When AuCu2Mg (P4/mmm, #123) is calculated with DFT-r2SCAN, the length of lattice vector a is 3.859 Å and the lattice parameter c is 3.862 Å.